{"compound": "amorphous SiO2 with 4.1 OH/nm²", "system": "reaction O-H* + Hf(NEtMe)4 → O-Hf(NEtMe)3* + HNEtMe (Hf(NEtMe)4 = tetrakis(ethylmethylamido)hafnium) at a full inhibitor layer of (dimethylamino)trimethylsilane (bound by SiMe3(NMe2) + H* → SiC3H9* + C2H7N; 2.8 per nm²), A = 1.45 nm² per cell", "method": "optB88-vdW//r²SCAN+rVV10", "remark": "not checked against measurements; an unconfirmed saddle; one patch of a glass that a learned potential made; the slab has a lower form", "transition-state level, with the zero of energy at the separated reactants [eV]": 0.75, "surface reaction barrier starting from the adsorbed state [eV]": 1.81}